Calculated properties

We ran r2SCAN on a free-standing 1.14 nm thick (111) film of TaN (Fm-3m) (9 atomic layers, both faces Ta-terminated) and found that its density of states at the Fermi level is 0.430 states/(eV atom).

When a random distribution of Rh on the Ni sublattice of orthorhombic NiSi (Pnma, No. 62) (concentration 24% on the nickel sublattice, 12.0 per 100 sites overall) is calculated with r²SCAN on PBEsol geometries (remark: a cell changed shape, which a film might not allow), the density of states at the Fermi level is 0.25 states/(eV atom).

When randomly placed Mo atoms on Zr sites in ZrN (Fm-3m) (12.0 per 100 lattice sites, or 24% of the Zr sites) is calculated with r²SCAN on PBEsol geometries, the density of states at the Fermi level is 0.24 states/(eV atom).

We ran r²SCAN on PBEsol geometries on a random distribution of Al on the Y sublattice of orthorhombic YAl (Cmcm, No. 63) (concentration 12% on the yttrium sublattice, 6.2 per 100 sites overall) (remark: even the perfect host changes shape in PBEsol, so it may not keep this structure; the lattice partly rebuilt itself on relaxing; a cell changed shape, which a film might not allow) and found that its density of states at the Fermi level is 0.75 states/(eV atom).

When a self-supporting film (orientation (001), thickness 1.88 nm) of orthorhombic IrSi (Pnma, No. 62) (24-atomic-layer slab, Si-terminated on both sides, unrelaxed spacing of 0.89 Å to the subsurface Ir layer) is calculated with r2SCAN, the density of states at the Fermi level is 0.384 states/(eV atom).

We ran r²SCAN on PBEsol geometries on a random distribution of Ag on the Rh sublattice of cubic Rh (Fm-3m, No. 225) (12.0 for every 100 atomic sites of the perfect crystal) and found that its density of states at the Fermi level is 1.3 states/(eV atom).

When a self-supporting film (orientation (110), thickness 0.62 nm) of cubic CoSi (P2₁3, No. 198) (12 layers, Si on both surfaces, cut plane 0.58 Å above the next Co/Si layer, 3.7 N per nm² as an ordered adlayer on the top surface) is calculated with r2SCAN (remark: magnetic here, unlike the bulk, perhaps spuriously; functionals differ widely on its moments; the adsorbed layer is unstable against desorbing as molecules), the N(EF) per atom of the conductor is 0.214 states/(eV atom).

We ran PBEsol on rescaled r²SCAN geometries on an isolated [0001] nanowire with a diameter of 1.18 nm, made of hexagonal MoP (P-6m2, No. 187) (24 atoms per unit cell, composition Mo₁₂P₁₂) (remark: functionals differ widely on its moments) and found that its density of states at the Fermi level is 0.784 states/(eV atom).

When a random distribution of Ru on the Cu sublattice of tetragonal CuAl₂ (I4/mcm, No. 140) (concentration 9% on the copper sublattice, 2.9 per 100 sites overall) is calculated with r²SCAN on PBEsol geometries, the density of states at the Fermi level is 0.32 states/(eV atom).

When a random distribution of Cl on the Mo sublattice of cubic Mo₃Si (Pm-3n, No. 223) (concentration 8% on the molybdenum sublattice, 6.2 per 100 sites overall) is calculated with PBEsol (remark: many defects may have changed form on relaxing), the density of states at the Fermi level is 0.52 states/(eV atom).